First-principles data

Crystal; System; Functional; Remark; Result
α-cristobalite SiO2(101) with 4.9 single silanols per nm²; "reaction O-Si(SiCl3)Cl2* + N2H4 → O-Si(SiCl3)Cl(NHNH2)* + HCl (co-reactant's ligand exchange; following O-H* + Si2Cl6 → O-Si(SiCl3)Cl2* + HCl; the grafted Si is bonded to one O of the surface; SiCl3 = trichlorosilyl), 1.63 nm² cell"; HSE06-D3(BJ)//r2SCAN+rVV10; "r2SCAN+rVV10 missed its lab check on barriers; the saddle covers only part of the step"; "activation barrier (from the adsorbed state) 0.69 eV; transition-state energy (relative to the separated reactants) -0.33 eV; overall barrier (largest rise from any state to a later one, desorption included) 1.08 eV"
Ge(100)-(2×1), with one SH and one H on each dimer, and every SH on the same side of the row; etch step (*Ge)2(*GeH)Ge(SH) + HF(g) + H2O(g) → (*Ge)2(*GeH)GeF + H2O(g) + H2S(g) (HF replacing SH, with H2O as the proton's relay), at a site where one Ge atom starts bonded to S at 2.26, Ge at 2.45, Ge at 2.46, Ge at 2.50 Å, 1.28 nm² cell; ωB97M-V//r2SCAN+rVV10; r2SCAN+rVV10 missed its lab check on barriers; "activation barrier (from the adsorbed state) 1.35 eV; transition-state energy (relative to the separated reactants) 0.29 eV; reverse barrier (from the adsorbed products) 0.32 eV; overall barrier (largest rise from any state to a later one, desorption included) 1.35 eV"